Simulation summary

Calculations on the reaction Hf-N + HCl → Hf-Cl + H-N of one molecule with one Hf-N bond in amorphous-phase Hf2Si2O5N2 (at one 2.55 Å bond picked as typical, with the attacked Hf bonded to 3 N and 3 O, and the leaving N to 2 Si and 2 Hf at angles of 94°, 97° and 132° to the bond, in the product) with r2SCAN+rVV10 (remark: a learned potential made the glass; other bonds change too; the molecule falls apart with no barrier; the attacked bond doesn't fully break) yield a Hf–N distance (attacked atom to leaving atom) of 3.00 Å, a Hf–Cl_mol distance at the attacked Hf of 2.69 Å, a separation of the migrating hydrogen from the molecule-derived chlorine of 2.71 Å and a N(leaving)–H(transferred) distance of 1.03 Å.